Computed values

formula & symmetry & case & functional & result \\
\hline
PtAlO4 & I41md & - & r2SCAN+D3(BJ) & DOS near E$_F$ (about ±0.4 eV) 0.440 states/eV per atom \\
monoclinic BiLa$_6$Se$_5$ & C2/m, no. 12 & S$_{Se}$ center (site 1 of 3), 1 out of 15 & MACE-MPA-0 (machine-learned potential) & ΔE$_{sub}$ -0.25 eV \\
Mg4Rh5Ge & P4/mmm & - & r²SCAN & volume per atom 14.5 A^3/atom \\
trigonal KRhSe$_2$ & P$\bar{3}$m1, no. 164 & (10$\bar{1}$0) surface plane, 6.6 Å thick film & optB88-vdW & ionization potential (IP) 4.39 eV \\